Calculated properties

Within DFT-r2SCAN, the (010) surface of InGaAlSb$_3$ (Cm) (film thickness 19.9 Å) is found to have an ionization potential of 4.79 eV.